Computed values

Calculations on GdCo2 (Fd-3m) with r²SCAN, quasi-harmonic to first order yield a r²SCAN orientation-averaged coefficient of linear thermal expansion at 300 K of 15.3 ppm/°C, a mean linear CTE (300–1000 K, r2SCAN) of 15.9 ppm/°C, an average Grüneisen parameter at 300 K (r2SCAN) of 1.99 and a thermal pressure coefficient αK_T at 300 K calculated with r²SCAN of 5.15 MPa/K.